Calculated properties

Crystal & Case & Theory & Remark & Result \\
\hline
H-covered Si(110) surface, apart from the reacting sites & reaction C2H2(g) → C2H2* (addition to dangling bonds; one C atom bonds to each site) at two top atoms that face each other across a trough (bare Si and bare Si), slab model with a 1.25 nm² lateral cell & HSE06-D3(BJ)//r2SCAN+rVV10 & r2SCAN+rVV10 missed its lab check on barriers & activation energy from the adsorbed state 0.08 eV; transition state energy with respect to the isolated reactants -0.13 eV; reverse activation barrier Ea(rev) 2.96 eV; overall energy barrier (largest rise from any state to a later one) 0.08 eV \\
hydroxylated (101) surface of α-cristobalite SiO₂, 4.9 OH nm⁻², all single silanols & reaction O-VCl3* + H2O → O-VCl2(OH)* + HCl (co-reactant's ligand exchange; following O-H* + VCl4 → O-VCl3* + HCl; the grafted V is bonded to one O and one OH of the surface), slab model with a 1.63 nm² lateral cell & HSE06-D3(BJ)//r2SCAN+rVV10 & r2SCAN+rVV10 missed its lab check on barriers & activation energy from the adsorbed state 0.79 eV; transition state energy with respect to the isolated reactants -0.25 eV; ΔE‡_rev (adsorbed products) 0.16 eV; maximum uphill energy along the full pathway through desorption, from any state to any later one 1.13 eV \\
otherwise clean Ge(001)-2×1 & reaction PH* → P* + H* (decomposition of an adsorbed fragment; the group's H moves to a surface Ge atom that is bonded to its site) bridging neighbouring atoms of two dimers in one row (Ge and Ge), 2.56 nm² cell & rev-vdW-DF2//r2SCAN+rVV10 & r2SCAN+rVV10 missed its lab check on barriers; other bonds change too; the forward barrier counts from a state in which a bond has already changed; the surface rearranged as it relaxed & E_act, measured from the start of the reaction coordinate 1.29 eV; reverse activation barrier Ea(rev) 0.68 eV \\
β-Si₃N₄(0001) slab capped with 6.0 NH₂/nm² and 6.0 NH/nm² & etch step (*N)2(*NH)Ge(NH2) + HCl(g) → (*N)2(*NH)GeCl + NH3(g) (HCl replacing NH2; Ge in place of the reacting Si atom), simulation box with 1.50 nm² in-plane area & HSE06-D3(BJ)//r2SCAN+rVV10 with a CCSD(T) cluster correction & r2SCAN+rVV10 missed its lab check on barriers; a higher saddle may lie on the way; a proton is already shared or passed in the adsorbed state; the saddle covers only a later part of the step & activation energy from the adsorbed state 1.42 eV; largest forward energy span between any two states of the reaction profile, including desorption 1.42 eV \\
β-ZrF₄(100) with one extra ZrF₄ unit & ligand transfer F* + AlCl(CH3)2 → Cl* + AlF(CH3)2, which hands Cl to the added Zr atom (originally bonded to 6 F; already with 1 Cl in place of as many F), periodic surface cell, 1.54 nm² in area & rev-vdW-DF2//r2SCAN+rVV10 & r2SCAN+rVV10 missed its lab check on barriers; a lower path may exist & activation energy from the adsorbed state 0.85 eV; TS energy relative to separated reactants -0.52 eV; barrier for the reverse step, starting from the adsorbed products 0.66 eV \\
(OH + H)/Si₀.₅Ge₀.₅(100) (one Si–OH and one Ge–H per dimer, alternate sides of the row) & etch step (*GeH)(*Si)2Si(OH) + HF(g) + HF(g) → (*GeH)(*Si)2SiF + HF(g) + H2O(g) (HF replacing OH, with a second HF as the proton's relay), silicon atom with starting bonds of 1.66 Å to oxygen, 2.35 and 2.36 Å to silicon and 2.47 Å to germanium, losing the 1.66 Å bond, 1.22 nm² simulation cell & RPBE//r2SCAN+rVV10 & r2SCAN+rVV10 missed its lab check on barriers; one random arrangement of the alloy & activation energy from the adsorbed state 1.04 eV; barrier height relative to the separated reactants 0.36 eV; ΔE‡_rev (adsorbed products → TS) 0.97 eV; largest forward energy span between any two states of the reaction profile, including desorption 1.04 eV \\